DFT results

| Compound | Symmetry | Case | Method | Remark | Result |
|---|---|---|---|---|---|
| slab model of the monoclinic HfO2 (100) surface (P21/c, free-standing, 6 cation layers) | - | 2 O adsorbed as peroxide per 27 Å² cell on each surface | PBEsol on r²SCAN+rVV10 geometries | not checked against measurements | surface energy (mean of both faces, relative to the crystal and free O2 at 0 K) 2.02 J/m²; energy relative to the bulk monoclinic (P21/c) phase and free O2 at 0 K 571.9 meV per cation; energy change from the bare film (per O added as a peroxide, taking up O2, negative if favorable) 0.175 eV; magnitude of the difference between its faces' vacuum levels 0.01 eV |
| (010)-oriented β-Ga2O3 with a hydroxylated surface, 5.8 terminal and 5.8 bridge-bonded OH per nm² | - | reaction O-ZnEt* + H2O → O-Zn(OH)* + C2H6 (co-reactant's ligand exchange; following O-H* + ZnEt2 → O-ZnEt* + C2H6; the grafted Zn is bonded to one O and two OH of the surface), 1.37 nm² surface cell | r²SCAN+rVV10 | - | length of the new Zn-O bond in the product 1.92 Å |
| gaseous Zn(OH) | - | name: hydroxozinc | B2GP-PLYP-D3(BJ)//ωB97X-D3(BJ) | not checked against measurements | vertical ionization energy 8.71 eV; adiabatic ionization energy 8.66 eV; vertical electron affinity 1.40 eV; adiabatic electron affinity 1.51 eV; anion vertical detachment energy 1.63 eV |
| TiN(111) surface with 1 ML of F at the lattice positions of the next N layer | - | aniline adsorbed, 0.93 nm² supercell | transition-state theory on r²SCAN+rVV10 | not checked against measurements | Arrhenius activation energy of molecular desorption (250 °C) 0.46 eV; log10 of the prefactor of molecular desorption in s⁻¹ (250 °C) 16.6; log10 of the rate constant of molecular desorption in s⁻¹ (150 °C) 11.1; log10 of the rate constant of molecular desorption in s⁻¹ (250 °C) 12.2; log10 of the rate constant of molecular desorption in s⁻¹ (350 °C) 12.9 |
| addition reaction OsO4 + H2 → OsO2(OH)2 in the gas phase | - | - | CCSD(T)//ωB97X-D3(BJ) | not checked against measurements; its basis overbinds saddles with such heavy atoms, so the barrier is probably too low | activation enthalpy at 298 K (from separated reactants, singlet path) 104.5 kJ/mol |
| hydrogen-terminated Si(001)-2×1 surface with SB steps in the rebonded configuration | - | reaction BH3(g) + H* → BH2* + H2(g) (exchange with a surface group; the two bonds swap partners) at a surface Si atom that is rebonded to a step, 4.73 nm² surface cell | HSE06-D3(BJ)//r²SCAN+rVV10 | not checked against measurements; other bonds change too | reaction energy (from the separated reactants to the separated products) -0.79 eV; reaction energy (from the separated reactants to the adsorbed products, before desorption) -0.87 eV; desorption energy of the gaseous product 0.08 eV |
| amorphous SiO2 of ordinary density, built by bond switching | - | reaction Si-O + HF → Si-F + H-O of one molecule with one Si-O bond, at one 1.64 Å bond picked for a low product, with the attacked Si bonded to 4 O, and the leaving O to 2 Si at an angle of 143° to the bond | rev-vdW-DF2 on r²SCAN+rVV10 geometries | not checked against measurements; the glass is a bond-switching model | energy of the molecule beside the bond before it reacts (relative to the free gas and the empty glass) -0.33 eV |
| Mo(NH2)F3* → Mo(NH2)F2* + F* on the Mo/N-terminated β-Mo2N(001) surface | - | - | optB88-vdW//rev-vdW-DF2 | the same calculation in rev-vdW-DF2 missed its lab check; an earlier saddle may be higher | activation barrier from the adsorbed reactant 0.90 eV |
| O_Rh defect 4.3 Å below the Rh(111) surface | - | O shifts off the site during geometry optimization | RPBE on rescaled rev-vdW-DF2 geometries | the same calculation in rev-vdW-DF2 missed its lab check on pure metals | substitution energy (O taken from gaseous H2O minus H2, Rh returned to solid Rh) 3.93 eV |
| orthorhombic tantalum(V) nitride | - | F_N defect, 8f position, CN = 3 (Ta), average neighbour distance 2.01 Å | HSE06 + a hydrogenic model with r²SCAN's band mass | - | transition level above valence band (+2/+1) 2.26 eV; transition level below conduction band (+2/+1) 0.01 eV; transition level above valence band (+1/0) 2.27 eV; transition level below conduction band (+1/0) 0.00 eV |
| the gas-phase ion-pair formation e⁻ + GeCl3(O2CH) → GeCl2(O2CH)⁺ + Cl⁻ + e⁻ | - | - | B2GP-PLYP-D3(BJ)//ωB97X-D3(BJ) | not checked against measurements | thermochemical threshold energy at 0 K 7.85 eV |
| complex of InH(CH3)2 with AlH2(CH3) formed when In(CH3)3 and AlH3 exchange ligands in the gas phase | - | 2S+1 = 1 | ωB97X-D3(BJ) | - | entropy at 298 K and 1 bar relative to the separated reactants -156.9 J/(mol K); In-Al distance (additional bond between the two reactants) 2.76 Å; In-Al Mayer bond order (additional bond between the two reactants) 0.25; In-H distance (additional bond between the two reactants) 1.96 Å; In-H Mayer bond order (additional bond between the two reactants) 0.35; total Hirshfeld charge on the first reactant's atoms 0.06 e |
| an isolated pair of neutral Co and Ir atoms | - | lowest electronic state found, relative to the separate atoms | scalar-relativistic Hartree-Fock | not checked against measurements | interaction energy (0.8 Å apart) 412.0 eV; interaction energy (0.9 Å apart) 240.9 eV |
| the gas-phase protolysis RhCp(CO)2 + HI → RhI(CO)2 + CpH | - | - | CCSD(T)//ωB97X-D3(BJ) | the same calculation in ωB97M-V missed its lab check on transition metals' reaction enthalpies | reaction enthalpy at 298 K 78.9 kJ/mol |
| a-InGaZnO4 | - | one H2 molecule, bottleneck ring of one model cell (2 Ga, 1 In, 2 Zn, 5 O), center-to-nearest-atom distance 1.55 Å in the undisturbed glass, minimum contact distance 1.86 Å (H···O) | transition-state theory on r²SCAN+rVV10 | not checked against measurements; a learned potential made the glass; bonds of the glass change; for the intact gas, which may also react with the glass; uncertain by an order of magnitude or more; a real film may be far more permeable | log10 of the permeability in mol/(m s Pa) (that cell's, dilute gas, 25 °C) -45.0; log10 of the permeability in mol/(m s Pa) (that cell's, dilute gas, 200 °C) -33.4; log10 of the permeability in mol/(m s Pa) (that cell's, dilute gas, 400 °C) -27.6 |
| gas-phase dissociation TeH(vinyl) → TeH + C2H3 | - | - | CCSD(T)//ωB97X-D3(BJ) | not checked against measurements | bond dissociation energy at 0 K 2.56 eV |
| atomic Pt overlayer on Si-terminated PtSi(011), with axes b < a < c | - | surface cell area 1.58 nm² | RPBE//rev-vdW-DF2 | not checked against measurements | mean formation energy per adsorbate (0.6 per nm², against Pt(s)) 0.42 eV |
| amorphous TiO2 with 4.1 OH per nm² | - | reaction [C6H5N]H* + Hf(NMe2)4 → [C6H5N]Hf(NMe2)3* + HNMe2 (Hf(NMe2)4 = tetrakis(dimethylamido)hafnium) at a full inhibitor layer of aniline (bound by aniline + OH* → C6H6N* + H2O; 2.7 per nm²), 1.46 nm² cell | r²SCAN+rVV10 | one patch of a glass that a learned potential made | Bader charge of the reacting H atom at the transition state 0.46 e; Bader charge of the reacting Hf atom at the transition state 2.43 e |
| gaseous TiF4(PH3) | - | name: tetrafluoro(phosphine)titanium | B2GP-PLYP-D3(BJ)//ωB97X-D3(BJ) | not checked against measurements | vertical ionization energy 11.29 eV; adiabatic ionization energy (the cation is in loosely held pieces) 9.59 eV; vertical electron affinity 0.46 eV; adiabatic electron affinity (the anion is in loosely held pieces) 1.53 eV; anion vertical detachment energy (the anion is in loosely held pieces) 2.76 eV |
| SrAg2Ge2 | I4/mmm | r2SCAN structure | r²SCAN + spin-orbit coupling + Boltzmann transport with a constant mean free path | the same calculation in r2SCAN missed its lab check | apparent carrier density from the size of the mean Hall coefficient at 295 K 60.4 ×10²² cm⁻³; Hall mobility at 295 K per nm of mean free path 0.0649 cm²/(V s) |
| the transition state of the gas-phase reaction Si(OCH3)3(CH2CH2CH3) + SiH(OSiH3)3 → Si(OCH3)2(CH2CH2CH3)(Si(OSiH3)3) + CH3OH | - | singlet path; second reactant: a molecular model of a hydride; surface modeled: silica | ωB97X-D3(BJ) | - | H-O distance (forming bond) 1.08 Å; H-O Mayer bond order (forming bond) 0.61 |
| bare (10-10) face of hexagonal wurtzite ZnO | - | ligand transfer O* + SOCl2 → O-SOCl* + Cl*, which hands Cl to a top Zn atom (originally bonded to 3 O), 1.34 nm² surface cell | RPBE//r²SCAN+rVV10 | not checked against measurements | adsorption energy before reaction (negative if bound) 0.02 eV; reaction energy (from the separated reactants to the product) -1.69 eV; reaction energy (from the separated reactants to the product, at the best site found) -1.84 eV |
| electron-impact cracking of SiHF2Br gas to SiHF2⁺ + Br + 2e⁻ | - | - | PBE0-D3(BJ)//ωB97X-D3(BJ) | not checked against measurements | thermochemical threshold energy at 0 K 12.65 eV |
| ferroelectric lithium tantalate | R3c | Mo_i defect | HSE06 | a lower state may be missing; the guest may have taken a host atom's site; this method missed its lab check on levels | emission width at 300 K (electron capture at charge +5) 0.74 eV |